DFT results

When NiAl(110) on YAlO3(100) (orthorhombic perovskite structure) is calculated with r2SCAN+rVV10 with HSE06 band edges, the Ec − EF at the interface is 3.13 eV. We ran r2SCAN with HSE06 band edges on Ge (110) covered by Sr5Si3 and found that its Ec − EF at the interface is 0.539 eV and its EF − Ev at the interface is 0.114 eV. We ran r2SCAN+rVV10 with HSE06 band edges on the hexagonal WC (10-10)/monoclinic TaON (11-1) interface (remark: this method failed a lab check: a barrier's change between two metals on one substrate) and found that its Ec − EF at the interface is 0.584 eV and its EF − Ev at the interface is 2.49 eV. We ran r2SCAN+rVV10 with HSE06 band edges on the face-centered cubic Ac (100)/cubic SrSe (100) interface (remark: this method failed a lab check: a barrier's change between two metals on one substrate) and found that its Ec − EF at the interface is 0.199 eV and its EF − Ev at the interface is 2.74 eV. We ran r2SCAN+rVV10 with HSE06 band edges on Pnma Cr3C(011) on I4/mmm Ba4As2O(001) (remark: this method failed a lab check: a barrier's change between two metals on one substrate) and found that its Ec − EF at the interface is -0.0664 eV and its EF − Ev at the interface is 1.20 eV. When P63/mmc Ru(0001) on Pn-3m SiC2N4(111) is calculated with r2SCAN+rVV10 with HSE06 band edges (remark: this method failed a lab check: a barrier's change between two metals on one substrate), the Ec − EF at the interface is 2.63 eV and the EF − Ev at the interface is 2.93 eV. We ran r2SCAN+rVV10 with HSE06 band edges on Fm-3m Pd(100) on Pa-3 MgSe2(100) (remark: this method failed a lab check: a barrier's change between two metals on one substrate) and found that its Ec − EF at the interface is 1.74 eV and its EF − Ev at the interface is 0.921 eV. We ran r2SCAN+rVV10 with HSE06 band edges on the orthorhombic Ag3Sn (001)/antiferroelectric PbZrO3 (011) interface (remark: this method failed a lab check: a barrier's change between two metals on one substrate) and found that its Ec − EF at the interface is 0.802 eV and its EF − Ev at the interface is 2.73 eV. When the orthorhombic ScGe2 (010)/orthorhombic Zn2SnO4 (001) [spinel (100)] interface is calculated with r2SCAN+rVV10 with HSE06 band edges (remark: this method failed a lab check: a barrier's change between two metals on one substrate), the Ec − EF at the interface is -0.170 eV and the EF − Ev at the interface is 2.99 eV. When the single-layer MoTe2/W (110) interface is calculated with r2SCAN+rVV10 with HSE06 band edges (remark: this method failed a lab check: a barrier's change between two contacts, against spectra), the Ec − EF at the interface is 0.666 eV and the EF − Ev at the interface is 0.710 eV. We ran r2SCAN+rVV10 with HSE06 band edges on the hexagonal NbAu2 (10-10)/rhombohedral Ga3PO7 (11-20) interface (remark: this method failed a lab check: a barrier's change between two metals on one substrate) and found that its Ec − EF at the interface is 1.36 eV and its EF − Ev at the interface is 4.10 eV. When Ge (100) covered by Lu3Si5 is calculated with r2SCAN with HSE06 band edges, the Ec − EF at the interface is 0.189 eV and the EF − Ev at the interface is 0.463 eV. We ran r2SCAN with HSE06 band edges on InAs (100) covered by Hf (remark: this method failed a lab check: a barrier's change between two contacts on one III–V crystal; this method failed a lab check: a barrier's change between two nitrides or other such compounds on Si or Ge) and found that its Ec − EF at the interface is -0.452 eV and its EF − Ev at the interface is 0.701 eV. We ran r2SCAN+rVV10 with HSE06 band edges on the face-centered cubic Al (100)/hexagonal GaN (10-10) interface (remark: this method failed a lab check: a barrier's change between two metals on one substrate) and found that its Ec − EF at the interface is 0.945 eV and its EF − Ev at the interface is 2.25 eV. Experimentally, Al on GaN has a Schottky barrier for electrons of 0.8 eV (n-type, chemically cleaned, air-exposed, SXPS) and a Schottky barrier for holes of 2.5 eV (p-type, chemically cleaned, air-exposed, SXPS). We ran r2SCAN+rVV10 with HSE06 band edges on the LiF (001) (rock salt structure)–Ir (111) interface and found that its Ec − EF at the interface is 7.44 eV. When the hexagonal Re (0001)/cubic RuSi (100) interface is calculated with r2SCAN+rVV10 with HSE06 band edges (remark: this method failed a lab check: a barrier's change between two metals on one substrate), the Ec − EF at the interface is 0.429 eV and the EF − Ev at the interface is 0.267 eV. When the cubic YbHg (100)/tetragonal Cu2ZnGeS4 (001) interface is calculated with r2SCAN+rVV10 with HSE06 band edges (remark: this method failed a lab check: a barrier's change between two metals on one substrate), the Ec − EF at the interface is 0.0999 eV and the EF − Ev at the interface is 1.56 eV. We ran r2SCAN+rVV10 with HSE06 band edges on I41md NbAs(001) on Pm-3m BaSnO3(110) (remark: this method failed a lab check: a barrier's change between two metals on one substrate) and found that its Ec − EF at the interface is -0.728 eV and its EF − Ev at the interface is 3.31 eV. We ran r2SCAN+rVV10 with HSE06 band edges on the hexagonal PtSn (10-11)/monoclinic Ga2O3 (100) interface (remark: this method failed a lab check: a barrier's change between two metals on one substrate) and found that its Ec − EF at the interface is 0.535 eV and its EF − Ev at the interface is 3.63 eV. When InGaP2 (001) covered by Sn is calculated with r2SCAN with HSE06 band edges (remark: this method failed a lab check: a barrier's change between two contacts on one III–V crystal; this method failed a lab check: a barrier's change between two nitrides or other such compounds on Si or Ge), the Ec − EF at the interface is 0.675 eV and the EF − Ev at the interface is 1.06 eV. When the orthorhombic BaAg2 (112)/cubic antiperovskite Sr3BiN (110) interface is calculated with r2SCAN+rVV10 with HSE06 band edges (remark: this method failed a lab check: a barrier's change between two metals on one substrate), the Ec − EF at the interface is 0.203 eV. When Im-3m Li(100) on P42/nmc ZrO2(001), fit 4 is calculated with r2SCAN+rVV10 with HSE06 band edges (remark: this method failed a lab check: a barrier's change between two metals on one substrate), the Ec − EF at the interface is 0.601 eV and the EF − Ev at the interface is 5.09 eV. When AlAs (110) covered by TiAl is calculated with r2SCAN with HSE06 band edges (remark: this method failed a lab check: a barrier's change between two contacts on one III–V crystal; this method failed a lab check: a barrier's change between two nitrides or other such compounds on Si or Ge), the Ec − EF at the interface is 0.572 eV and the EF − Ev at the interface is 1.42 eV. We ran r2SCAN+rVV10 with HSE06 band edges on the pyrochlore Bi2Ru2O7 (110)/B3 AlSb (110) interface (remark: this method failed a lab check: a barrier's change between two metals on one substrate) and found that its Ec − EF at the interface is 0.927 eV and its EF − Ev at the interface is 0.627 eV. When the D03 Fe3Si (111)/SiO2 (001) [I-42d] interface is calculated with r2SCAN+rVV10 with HSE06 band edges (remark: this method failed a lab check: a barrier's change between two metals on one substrate), the Ec − EF at the interface is 3.12 eV and the EF − Ev at the interface is 4.71 eV. We ran r2SCAN with HSE06 band edges on Si (100) covered by PdSi (remark: this method failed a lab check: a barrier's change on adding atoms) and found that its Ec − EF at the interface is 0.624 eV and its EF − Ev at the interface is 0.495 eV. We ran r2SCAN+rVV10 with HSE06 band edges on the monoclinic Nb2Se (100)/tetragonal CuGaS2 (101) interface (remark: this method failed a lab check: a barrier's change between two metals on one substrate) and found that its Ec − EF at the interface is 1.04 eV and its EF − Ev at the interface is 1.14 eV. When the tetragonal CrO2 (100)/TiO2 (100) [P4_2/mnm] interface is calculated with r2SCAN+rVV10 with HSE06 band edges (remark: this method failed a lab check: a barrier's change between two metals on one substrate), the Ec − EF at the interface is 2.26 eV and the EF − Ev at the interface is 1.11 eV. We ran r2SCAN+rVV10 with HSE06 band edges on the cubic LaS (100)/tetragonal AgIn5Se8 (001) interface (remark: this method failed a lab check: a barrier's change between two metals on one substrate) and found that its Ec − EF at the interface is -0.401 eV and its EF − Ev at the interface is 1.58 eV. We ran r2SCAN+rVV10 with HSE06 band edges on the α-Co2Si (100)/cubic C (100) interface (remark: this method failed a lab check: a barrier's change between two metals on one substrate) and found that its Ec − EF at the interface is 4.40 eV and its EF − Ev at the interface is 0.904 eV. We ran r2SCAN with HSE06 band edges on SiGe (110) covered by Ba and found that its Ec − EF at the interface is 0.644 eV and its EF − Ev at the interface is 0.390 eV. We ran r2SCAN+rVV10 with HSE06 band edges on the face-centered cubic Pt (110)/tetragonal Si3Ge (112) [diamond structure (110)] interface (remark: this method failed a lab check: a barrier's change between two metals on one substrate) and found that its Ec − EF at the interface is 0.592 eV and its EF − Ev at the interface is 0.233 eV.